{"compound": "4H-SiC", "system": "Si-site Cu, 4H crystal, h site of the Si sublattice, uncharged defects, spin 2S = 3, n_def = 1×10²⁰ cm⁻³, mean over all directions", "method": "r²SCAN + T-matrix and Boltzmann transport", "remark": "this method missed its lab check; leaves out scattering by the defect's spin or reorientation", "LTC at 300 K with a 20 nm boundary MFP [W/(m·K)]": 24.8, "LTC at 300 K with a 100 nm boundary MFP [W/(m·K)]": 52.3, "LTC at 300 K with a 1000 nm boundary MFP [W/(m·K)]": 93.1}